| Compound | System | Method | Remark | Result |
|---|---|---|---|---|
| a-InGaZnO (In:Ga:Zn = 1:4:1) | O atom (bonded to 1 In and 2 Ga; 2.77 Å from the defect) at interstitial H (charge -1; as H on metal; nearest metals Ga at 1.5 Å, Ga at 2.6 Å, Ga at 2.6 Å, In at 2.9 Å and Zn at 3.2 Å) | HSE06 on r²SCAN geometries | such values missed their lab check; a learned potential made the glass; usually not the lowest form at this charge; includes a lasting rearrangement of the glass | ¹⁷O quadrupole coupling constant (C_Q) 3.75 MHz |
| amorphous indium-zinc oxide (2:1 In:Zn) | O atom (bonded to 3 In; 2.93 Å from the defect) at an O vacancy (charge 0; the missing O was bonded to 3 In and 1 Zn; nearest metals In at 1.2 Å, In at 2.2 Å, In at 2.4 Å, Zn at 2.6 Å and In at 3.6 Å) | r²SCAN | such values missed their lab check; a learned potential made the glass; it may ionize in a larger cell; the sign means little, as η is near 1 | ¹⁷O quadrupole coupling constant (C_Q) 5.21 MHz; electric-field-gradient (EFG) asymmetry η 0.91 |
| amorphous indium-gallium oxide (3:1 In:Ga) | O atom (bonded to 3 In and 1 Ga; 3.93 Å from the defect) at interstitial H (charge +1; as a hydroxyl; nearest metals Ga at 2.5 Å, In at 2.5 Å, In at 2.6 Å, In at 2.6 Å and In at 3.1 Å) | HSE06 on r²SCAN geometries | such values missed their lab check; a learned potential made the glass | ¹⁷O quadrupole coupling constant (C_Q) -2.65 MHz |
| a-InGaZnO (In:Ga:Zn = 1:2:1) | O atom (bonded to 3 Ga and 1 Zn; 3.10 Å from the defect) at interstitial H (charge +1; as a hydroxyl; nearest metals Ga at 2.4 Å, Ga at 2.5 Å, Zn at 2.9 Å, In at 3.1 Å and Ga at 3.2 Å) | LAK on r²SCAN geometries | such values missed their lab check; a learned potential made the glass | ¹⁷O quadrupole coupling constant (C_Q) -2.28 MHz |